{"compound": "adsorbate-free Ru(0001)", "system": "Ta atom (in C8H24N4Ta; bonded to 4 N, and to Ru of the surface) of reacted Ta(NMe2)5 (split into C8H24N4Ta (on Ru) and C2H6N (on Ru)), coverage = 0.99/nm2", "method": "RPBE ΔSCF on r2SCAN+rVV10 geometries", "remark": "not checked against measurements; other products may be lower; less sure for a transition metal in a compound", "core-level Ta 4f7/2 binding-energy shift (relative to Ta bonded to 5 N in gaseous Ta(NMe2)5, after adding the adsorbate-free surface's work function) [eV]": -0.39}
{"compound": "O* on EtCp-precovered Ir(111) (1.9 EtCp/nm²)", "system": "simulation cell of 1.61 nm² in the surface plane", "method": "optB88-vdW//rev-vdW-DF2", "remark": "the same calculation in rev-vdW-DF2 missed its lab check on clean surfaces; the clean surface's cell may differ in width", "change in E_ads with respect to the pristine surface (positive = less strongly bound) [eV]": -0.03}
{"compound": "isolated Se⁰–Ba⁰ atom pair", "system": "lowest-lying electronic state obtained", "method": "scalar-relativistic r2SCAN", "E_HOMO at R = 0.7 Å [eV]": -3.52, "E_HOMO at R = 0.8 Å [eV]": -3.08, "E_HOMO at R = 0.9 Å [eV]": -2.92, "E_HOMO at R = 1 Å [eV]": -2.57, "E_HOMO at R = 1.1 Å [eV]": -2.17, "E_HOMO at R = 1.2 Å [eV]": -1.83}
{"compound": "diamond cubic Si", "space_group": "Fd-3m", "system": "Sb on Si's site, charge +1, no free-carrier scattering", "method": "PBEsol (partly with r2SCAN force constants) + T-matrix and Boltzmann transport", "remark": "the same calculation in r2SCAN missed its lab check on dopants that give free carriers", "κL at 300 K with 1 × 10¹⁷ defects/cm³ [W/m·K]": 131, "phononic thermal conductivity at 300 K with 1 × 10¹⁸ defects per cubic centimeter [W/m·K]": 126, "κL at 300 K with 1 × 10¹⁹ defects/cm³ [W/m·K]": 107, "phonon thermal conductivity at 300 K and a defect density of 1 × 10²⁰ cm⁻³ [W/m·K]": 63.7, "lattice thermal conductivity at 300 K for a defect concentration of 1 × 10²¹ cm⁻³ [W/m·K]": 22.9}
{"compound": "4H-silicon carbide", "system": "magnesium incorporated on the silicon sublattice, 4H polytype, charge 0, spin 1, on the quasi-cubic site of Si, about Cs symmetry, nucleus: Si with 4 C at 1.85 to 1.90 Å, 3.76 Å from the atom with the most spin, mean of 2 alike", "method": "PBEsol on HSE06 geometries", "remark": "the isotropic part lacks core polarization", "²⁹Si isotropic hyperfine coupling constant [MHz]": 8.27, "²⁹Si anisotropic hyperfine parameter b (with A∥ = a + 2b) [MHz]": -0.89}
{"compound": "vanadium on Hf's site beside a vacancy of S in free-standing monolayer 1T-HfS2", "method": "r2SCAN+rVV10", "q at EF = E_VBM + Eg/2 [e]": 1}
{"compound": "Cu", "space_group": "Fm-3m", "system": "adsorbed atomic S on the (100) surface, unreconstructed, with the step along [011], on the vicinal (9 -1 1) surface with terraces 11.4 Å wide, one S per 7.6 Å of step, with S in the terrace's middle, bonded to 4 Cu of the terrace", "method": "DFT-PBEsol", "remark": "converged only to about 0.04 eV", "work function minus that of the bare surface [eV]": 0.15}
{"compound": "a-SiO2 functionalized with OH at 4.1 groups/nm²", "system": "Cl atom (bonded to Nb; Cl-Nb 2.33 Å; one of 4 alike) of intact adsorbed NbCl5, coverage = 0.69/nm2", "method": "HSE06 ΔSCF on r2SCAN+rVV10 geometries", "remark": "not checked against measurements; one small patch, and a learned potential made the glass; the surface is metastable, as it has a lower form", "Cl 2p3/2 CLS (ref. Cl bonded to Nb in NbCl5 gas, heavy-neighbour distance 2.32 Å) [eV]": -0.95}
{"compound": "amorphous Si3N4 surface with 4.3 NH2 nm⁻² and 4.3 NH nm⁻²", "system": "reaction [C6H4S]H* + RuO4 → [C6H4S]ORuO2(OH)* at a full inhibitor layer of benzenethiol (bound by PhSH + NH2* → C6H5S* + NH3; 3.4 per nm²), 10 Pa gas pressure, 1.16 nm² cell", "method": "transition-state theory on HSE06-D3(BJ)//r2SCAN+rVV10", "remark": "not checked against measurements; its edge-sharing tetrahedra may be unusually reactive; one patch of a glass that a learned potential made; the slab has a lower form; with estimated vibrations", "log10 of the net rate per site in s⁻¹ at 150 °C, for this reaction in the absence of competing ones": -4.0, "log10 of the net rate per site in s⁻¹ at 250 °C, for this reaction in the absence of competing ones": -3.2, "log10 of the net rate per site in s⁻¹ at 350 °C, for this reaction in the absence of competing ones": -2.5}
{"compound": "InNiY", "space_group": "P-62m", "system": "r2SCAN-relaxed structure", "method": "DFT-HSE06", "areal ballistic conductance for transport normal to the (0001) plane [×10¹⁵ S/m²]": 0.618, "areal ballistic conductance for transport normal to the (10-10) plane [×10¹⁵ S/m²]": 0.406, "areal ballistic conductance for transport normal to the (11-20) plane [×10¹⁵ S/m²]": 0.405, "areal ballistic conductance for transport normal to the (10-11) plane [×10¹⁵ S/m²]": 0.640}
{"compound": "reaction MoO2F2(g) → MoO2F(g) + F(g)", "method": "B2GP-PLYP-D3(BJ)//ωB97X-D3(BJ)", "remark": "not checked against measurements", "BDE(0 K) [eV]": 5.69}
{"compound": "atomic Cl adsorbed on amorphous HfO2 with 6.7 F per nm²", "system": "adsorbate loading of 0.84 per nm²", "method": "r2SCAN+rVV10", "remark": "one small patch, and a learned potential made the glass; the surface is metastable, as it has a lower form", "shortest bond from adsorbate Cl to surface Hf [Å]": 2.43}